Calculated properties

r²SCAN run on tetragonal Ti₂N (P4₂/mnm), Cr interstitial migration finished: magnetic moment of Cr in the lowest-energy state = 0 μB, relaxation volume in the lowest-energy state = 9.6 Å^3, minimum Cr-Ti distance in the ground state = 1.94 Å, minimum Cr-N distance in the ground state = 2.16 Å
optB86b-vdW on r²SCAN geometries run on hexagonal TiB₂ (P6/mmm), vacancy-mediated Cr diffusion, on the Ti sublattice, in a pair with one Ti vacancy finished: magnetic moment of Cr in the lowest-energy state = 0 μB
optB86b-vdW on r²SCAN geometries run on Ti5Si3 (P63/mcm), Cr on Si's site finished: magnetic moment on the Cr atom = 0 μB
RPBE on r²SCAN geometries run on hexagonal Ti₃SiC₂ (P6₃/mmc), Cr substituting for Si finished: magnetic moment on the Cr atom = 2.55 μB